Ni7PdSi8 [P-1], at 600 K by r²SCAN => cubic anharmonicity of the forces at classical thermal amplitudes as a percentage of the harmonic term 25, percentage of the inverse lifetime of heat-carrying phonons due to four-phonon collisions 5
Mg2 O7 Te2 [Cm, monoclinic], T = 300 K by r²SCAN => cubic anharmonicity of the forces at classical thermal amplitudes as a percentage of the harmonic term 14, percentage of the inverse lifetime of heat-carrying phonons due to four-phonon collisions 12, Wigner coherence term as a percentage of total κ_L 11
Fe1 O10 P2 Ti2 [P21/c, monoclinic], T = 600 K by r2SCAN+U => cubic anharmonicity of the forces at classical thermal amplitudes as a percentage of the harmonic term 19, percentage of the inverse lifetime of heat-carrying phonons due to four-phonon collisions 18, Wigner coherence term as a percentage of total κ_L 40
Ba1 O10 Sc2 Si3 [P21/m, monoclinic], T = 300 K by r²SCAN => cubic anharmonicity of the forces at classical thermal amplitudes as a percentage of the harmonic term 13, percentage of the inverse lifetime of heat-carrying phonons due to four-phonon collisions 6, Wigner coherence term as a percentage of total κ_L 12
Ge1 O6 Se2 [P21/c, monoclinic], T = 300 K by r²SCAN => cubic anharmonicity of the forces at classical thermal amplitudes as a percentage of the harmonic term 14, percentage of the inverse lifetime of heat-carrying phonons due to four-phonon collisions 6, Wigner coherence term as a percentage of total κ_L 2
Al2 Cr1 S4 [I-4, tetragonal], T = 600 K by r²SCAN => cubic anharmonicity of the forces at classical thermal amplitudes as a percentage of the harmonic term 26, percentage of the inverse lifetime of heat-carrying phonons due to four-phonon collisions 16, Wigner coherence term as a percentage of total κ_L 6
CsCeCuS3 [Cmcm], at 600 K by r2SCAN+rVV10 => cubic anharmonicity of the forces at classical thermal amplitudes as a percentage of the harmonic term 29, percentage of the inverse lifetime of heat-carrying phonons due to four-phonon collisions 20, Wigner coherence term as a percentage of total κ_L 13
MgZn2TeO6 [C2/c], at 600 K by r²SCAN => cubic anharmonicity of the forces at classical thermal amplitudes as a percentage of the harmonic term 22, percentage of the inverse lifetime of heat-carrying phonons due to four-phonon collisions 16, Wigner coherence term as a percentage of total κ_L 26
SiS2-type BeI2, T = 600 K by r2SCAN+rVV10 => cubic anharmonicity of the forces at classical thermal amplitudes as a percentage of the harmonic term 30, percentage of the inverse lifetime of heat-carrying phonons due to four-phonon collisions 32, Wigner coherence term as a percentage of total κ_L 16
Cu2 S4 Sn1 Zn1 [I-42m, tetragonal], T = 600 K by r²SCAN => cubic anharmonicity of the forces at classical thermal amplitudes as a percentage of the harmonic term 30, percentage of the inverse lifetime of heat-carrying phonons due to four-phonon collisions 31, Wigner coherence term as a percentage of total κ_L 5
Cr1 O7 P2 Tl1 [P21/c, monoclinic], T = 600 K by r2SCAN+U => cubic anharmonicity of the forces at classical thermal amplitudes as a percentage of the harmonic term 18, percentage of the inverse lifetime of heat-carrying phonons due to four-phonon collisions 26, Wigner coherence term as a percentage of total κ_L 58
Ag1 O1 Te1 Y1 [P4/nmm, tetragonal], T = 300 K by r²SCAN => cubic anharmonicity of the forces at classical thermal amplitudes as a percentage of the harmonic term 19, percentage of the inverse lifetime of heat-carrying phonons due to four-phonon collisions 10, Wigner coherence term as a percentage of total κ_L 11
orthorhombic SnS [Pnma, orthorhombic], T = 600 K by r2SCAN+rVV10 => cubic anharmonicity of the forces at classical thermal amplitudes as a percentage of the harmonic term 30, percentage of the inverse lifetime of heat-carrying phonons due to four-phonon collisions 18, Wigner coherence term as a percentage of total κ_L 13
SrAlON [Pca21], at 600 K by r²SCAN => cubic anharmonicity of the forces at classical thermal amplitudes as a percentage of the harmonic term 21, percentage of the inverse lifetime of heat-carrying phonons due to four-phonon collisions 14, Wigner coherence term as a percentage of total κ_L 27
infinite-layer SrFeO2, T = 300 K by r2SCAN+U => cubic anharmonicity of the forces at classical thermal amplitudes as a percentage of the harmonic term 17, percentage of the inverse lifetime of heat-carrying phonons due to four-phonon collisions 8, Wigner coherence term as a percentage of total κ_L 4
F6 Li1 Ru1 [R-3, rhombohedral], T = 300 K by r²SCAN => cubic anharmonicity of the forces at classical thermal amplitudes as a percentage of the harmonic term 18, percentage of the inverse lifetime of heat-carrying phonons due to four-phonon collisions 21, Wigner coherence term as a percentage of total κ_L 17
spinel Na2MoO4, T = 600 K by r²SCAN => cubic anharmonicity of the forces at classical thermal amplitudes as a percentage of the harmonic term 22, percentage of the inverse lifetime of heat-carrying phonons due to four-phonon collisions 23, Wigner coherence term as a percentage of total κ_L 28
YBiO3 [C2/c], at 300 K by r²SCAN => cubic anharmonicity of the forces at classical thermal amplitudes as a percentage of the harmonic term 16, percentage of the inverse lifetime of heat-carrying phonons due to four-phonon collisions 16, Wigner coherence term as a percentage of total κ_L 14
Cu2 Mg2 P4 Sr3 [P-3m1, trigonal], T = 300 K by r²SCAN => cubic anharmonicity of the forces at classical thermal amplitudes as a percentage of the harmonic term 19, percentage of the inverse lifetime of heat-carrying phonons due to four-phonon collisions 6, Wigner coherence term as a percentage of total κ_L 4
P2 Pt1 S6 [C2, monoclinic], T = 600 K by r2SCAN+rVV10 => cubic anharmonicity of the forces at classical thermal amplitudes as a percentage of the harmonic term 20, percentage of the inverse lifetime of heat-carrying phonons due to four-phonon collisions 11, Wigner coherence term as a percentage of total κ_L 2
Pt1 Te1 [R-3m, rhombohedral], T = 600 K by r2SCAN+rVV10 => cubic anharmonicity of the forces at classical thermal amplitudes as a percentage of the harmonic term 29, percentage of the inverse lifetime of heat-carrying phonons due to four-phonon collisions 13, Wigner coherence term as a percentage of total κ_L 2
Ga4 Hg1 P4 Se1 [R3m, rhombohedral], T = 600 K by r²SCAN => cubic anharmonicity of the forces at classical thermal amplitudes as a percentage of the harmonic term 23, percentage of the inverse lifetime of heat-carrying phonons due to four-phonon collisions 29, Wigner coherence term as a percentage of total κ_L 9
Ba1 Ni1 O8 Se2 [R-3, rhombohedral], T = 300 K by r2SCAN+U => cubic anharmonicity of the forces at classical thermal amplitudes as a percentage of the harmonic term 16, percentage of the inverse lifetime of heat-carrying phonons due to four-phonon collisions 9, Wigner coherence term as a percentage of total κ_L 10
Ge1 Sc1 [Cmcm, orthorhombic], T = 300 K by r²SCAN => cubic anharmonicity of the forces at classical thermal amplitudes as a percentage of the harmonic term 14, percentage of the inverse lifetime of heat-carrying phonons due to four-phonon collisions 9, Wigner coherence term as a percentage of total κ_L 1
La2 O8 Ti2 Zn1 [P-4m2, tetragonal], T = 300 K by r²SCAN => cubic anharmonicity of the forces at classical thermal amplitudes as a percentage of the harmonic term 15, percentage of the inverse lifetime of heat-carrying phonons due to four-phonon collisions 7, Wigner coherence term as a percentage of total κ_L 8
κ-Zr9Mo4O3, T = 300 K by r²SCAN => cubic anharmonicity of the forces at classical thermal amplitudes as a percentage of the harmonic term 12, percentage of the inverse lifetime of heat-carrying phonons due to four-phonon collisions 2, Wigner coherence term as a percentage of total κ_L 4
N4 Sr1 W1 Zn2 [I-42m, tetragonal], T = 300 K by r²SCAN => cubic anharmonicity of the forces at classical thermal amplitudes as a percentage of the harmonic term 16, percentage of the inverse lifetime of heat-carrying phonons due to four-phonon collisions 9, Wigner coherence term as a percentage of total κ_L 4
Ag1 In1 Mn2 Te4 [I-42m, tetragonal], T = 300 K by r2SCAN+rVV10 => cubic anharmonicity of the forces at classical thermal amplitudes as a percentage of the harmonic term 24, percentage of the inverse lifetime of heat-carrying phonons due to four-phonon collisions 32, Wigner coherence term as a percentage of total κ_L 3
I1 Lu1 O1 [P4/nmm, tetragonal], T = 600 K by r2SCAN+rVV10 => cubic anharmonicity of the forces at classical thermal amplitudes as a percentage of the harmonic term 21, percentage of the inverse lifetime of heat-carrying phonons due to four-phonon collisions 18, Wigner coherence term as a percentage of total κ_L 7
Sr4P2Se [Fd-3m], at 600 K by r2SCAN+rVV10 => cubic anharmonicity of the forces at classical thermal amplitudes as a percentage of the harmonic term 29, percentage of the inverse lifetime of heat-carrying phonons due to four-phonon collisions 10, Wigner coherence term as a percentage of total κ_L 13
Bi1 O6 Pd1 Sb1 [P312, trigonal], T = 300 K by r²SCAN => cubic anharmonicity of the forces at classical thermal amplitudes as a percentage of the harmonic term 14, percentage of the inverse lifetime of heat-carrying phonons due to four-phonon collisions 7, Wigner coherence term as a percentage of total κ_L 3
Ag2 F8 Zn1 [P21/c, monoclinic], T = 300 K by r²SCAN => cubic anharmonicity of the forces at classical thermal amplitudes as a percentage of the harmonic term 20, percentage of the inverse lifetime of heat-carrying phonons due to four-phonon collisions 16, Wigner coherence term as a percentage of total κ_L 19